Calculated properties

We ran PET-OMAD-S (machine-learned potential) on MgHgZnTe3 (P3m1) (remark: without LO-TO splitting) and found that its top zone-centre optical mode is 260 cm-1.